Calculated properties

MgB2GeN4 in I-42m, #121, external pressure of 4 GPa; DFT (PBEsol); wavenumber of the lowest-lying optical phonon at the Brillouin zone centre (negative if imaginary) 316.9 cm⁻¹; mean high-frequency relative permittivity 5.342; directionally averaged long-wavelength refractive index 2.311; birefringence Δn (ne − no) 0.098
In4P2AsSb in P3m1; PET-OMat-S (machine-learned potential); wavenumber of the lowest-lying optical phonon at the Brillouin zone centre (negative if imaginary) 30.79 cm⁻¹
L21 AlCu2Ti, -3% [110] uniaxial strain; EAM (force field); wavenumber of the lowest-lying optical phonon at the Brillouin zone centre (negative if imaginary) 149.2 cm⁻¹
ordered Sr0.5Ca0.5I2 in P2/m, #10, +1% equibiaxial strain in (100); rVV10; wavenumber of the lowest-lying optical phonon at the Brillouin zone centre (negative if imaginary) 36.79 cm⁻¹